First-principles data

formula, system, method, remark, result
"4H-SiC(000-1), with one H on each top C atom, after adsorbing 24.4 O per nm²", "reaction 1/2 O2(g) → O(surface), 0.98 nm² cell", HSE06//r2SCAN+rVV10, "r2SCAN+rVV10 missed its lab check on metals; a rebuilt layer, which a real surface needn't reach; on the hexagonally stacked one of this polytype's two terraces", average reaction energy from zero to this coverage -3.02 eV; mean differential reaction energy over the coverage step from 12.2 per nm² to this coverage -3.00 eV
formerly bare GaN(10-10) after exchanging 3.0 N per nm² for F at 3 F per N, "reaction N(surface) + 3 HF(g) → 3 F(surface) + NH3(g), 0.99 nm² cell", HSE06//r2SCAN+rVV10, not checked against measurements, average reaction energy from zero to this coverage -3.33 eV; mean differential reaction energy over the coverage step from 2.0 per nm² to this coverage -2.79 eV